Computed values

[DFT-PBE] SnGe3 (P-4m2): density of states N(E) averaged over approximately EF ± 0.2 eV = 0.062 states/eV per atom
[DFT-PBE] ordered Cd0.25Zn0.75S (#156), +1.5% biaxial strain in the (10-10) plane: c-axis length = 13.15 Å, ρ_calc = 4.134 g/cm³, average distance from each atom to its closest neighbor = 2.396 Å, minimum first-shell coordination distance d_min of Zn = 2.370 Å, longest Zn–neighbour distance in the first coordination sphere = 2.406 Å, εzz (z normal to the (10-10) plane) = -1.251 %
[SevenNet-0 (machine-learned potential)] cubic BiLi3: volume per atom = 18.8 Å³ per atom
[DFT-PBEsol] WTa2N3 (#143): volume per atom = 11.0 Å³ per atom
[PET-OMAD-S (machine-learned potential)] Pt2Mo-type Ni2V (#71), -1.5% biaxial strain in the (100) plane: E(ε) − E(0) = 6.198 meV atom⁻¹, average in-plane stress (tensile positive) = -5.881 GPa
[DFT-PBEsol] ordered Sr0.5Ca0.5WO3 (#123): calculated energy gap = 0.00 eV
[DFT-PBE] SrCa2F6 (I4/mmm), +2% biaxial strain in the (001) plane: min. optical phonon freq. at Γ (imag. as negative) = 82.67 1/cm, average ε∞ = 2.235, n_avg (long-wavelength limit, mean over directions) = 1.495, optical anisotropy Δn (ne − no) = -0.009
[DFT-PBEsol] lithium niobite (NbLiO2), +1% biaxial strain in the (0001) plane, other dimensions held: average ε∞ = 8.753
[DFT (LDA)] Zn2MgO3 (#8), Cm order with 39% unlike pairs: ρ_calc = 4.931 g/cm³, average distance from each atom to its closest neighbor = 1.944 Å, unit-cell parameter a = 11.68 Å, lattice parameter b = 3.217 Å, c-axis length = 7.514 Å, cell angle beta (conventional cell) = 104.3 degrees
[PBE+D3(BJ)] PtS2 (#164): unit-cell parameter a = 3.579 Å, c-axis length = 4.666 Å, ρ_calc = 8.314 g/cm³, average distance from each atom to its closest neighbor = 2.392 Å; vs experiment: a = 3.543, c = 5.039 Å (Cd(OH)2 type, 293 K, X-ray powder diffraction), density = 7.66 g/cm³ (hexagonal, powder)
[DFT-PBE] PdCo4 (#71): unit-cell parameter a = 2.586 Å, lattice parameter b = 3.533 Å, c-axis length = 13.02 Å, ρ_calc = 9.549 g/cm³, average distance from each atom to its closest neighbor = 2.441 Å
[SCAN] CoZnO2 (R-3m), started as C2/m: magnetization M = 0.75 μB per atom
[MACE-MPA-0 (machine-learned potential)] ScIn2BN4 (#8) (remark: without LO-TO splitting): highest optical phonon frequency at Γ = 873 1/cm
[DFT-PBEsol] Ru2HgSi (P4/mmm): volume per atom = 14.5 Å³ per atom
[DFT-PBEsol] NbYO4 (#14), -0.5% biaxial strain in the (100) plane (remark: doubtful): electron band mass = 0.65 mₑ
[PET-OMat-S (machine-learned potential)] tetragonal TiSrO3 (#140), -0.75% biaxial strain in the (001) plane: E(ε) − E(0) = 1.313 meV atom⁻¹, average in-plane stress (tensile positive) = -2.317 GPa